crystal & symmetry & case & functional & remark & result \\
\hline
Y26Ni4Co9PdSi13I25 & R3 & (0001) surface plane & RPBE & - & H adsorption energy (RPBE) -0.02 eV \\
La3AlBr3 & Pm-3m & (100) surface & RPBE & - & H adsorption energy (RPBE) -0.28 eV \\
MoFe3Pt4 & P4/mmm & (112) surface plane, slab: large & RPBE & - & H adsorption energy (RPBE) -0.32 eV; N adsorption energy (RPBE) -0.31 eV; RPBE adsorption energy of H relative to that of N 0.00 eV \\
NdCu4P2 & R-3m & (10-17) surface plane & RPBE & - & H adsorption energy (RPBE) -0.40 eV; RPBE Ead(CH3) 0.70 eV; RPBE adsorption energy difference ΔE_H − ΔE_CH3 -1.10 eV \\
KSi8As3 & P21/m & (001) surface & RPBE & - & H adsorption energy (RPBE) 0.58 eV \\
NaNi5Ge3 & P4/mmm & (001) surface plane & RPBE & - & H adsorption energy (RPBE) 0.08 eV \\
PtAg3 & Pm-3m & (111) surface plane & RPBE & - & H adsorption energy (RPBE) -0.24 eV \\
K2PdHg2 & Cmce & (010) surface, slab: large & RPBE & relaxed again to an a axis 10% longer than its try's & H adsorption energy (RPBE) -0.03 eV; RPBE Ead(CO) -0.81 eV; RPBE adsorption energy difference ΔE_H − ΔE_CO 0.78 eV \\
Ir3Sn2Bi2 & P-3m1 & (0001) surface plane, slab: large & RPBE & - & H adsorption energy (RPBE) 0.05 eV; O adsorption energy (RPBE) 1.59 eV; RPBE adsorption energy of H relative to that of O -1.54 eV \\
Ge30Sb7 & P2/m & (001) surface plane & RPBE & relaxed again to a volume 9% larger than its try's & H adsorption energy (RPBE) -0.09 eV; RPBE Ead(OH) -0.15 eV; RPBE adsorption energy difference ΔE_H − ΔE_OH 0.05 eV \\
LiCa2Si3 & Fmmm & (111) surface plane & RPBE & - & H adsorption energy (RPBE) -0.69 eV; RPBE Ead(NH2) -1.14 eV; RPBE adsorption energy difference ΔE_H − ΔE_NH2 0.45 eV \\
Ni2RuWRe2O12 & Cmmm & (010) surface plane & RPBE & - & H adsorption energy (RPBE) -0.60 eV; RPBE Ead(OH) 0.11 eV; RPBE adsorption energy difference ΔE_H − ΔE_OH -0.71 eV \\
Nb3Pd7Te2 & Immm & (001) surface plane & RPBE & - & H adsorption energy (RPBE) -0.03 eV \\
HfNiH3 & R-3c & (10-14) surface & RPBE & - & H adsorption energy (RPBE) -0.46 eV \\
Heusler Cu2TiIn & Fm-3m & (110) surface & RPBE & - & H adsorption energy (RPBE) -0.49 eV \\
Ti2AlSi3 & Amm2 & (113) surface plane, slab: large & RPBE & - & H adsorption energy (RPBE) -0.26 eV \\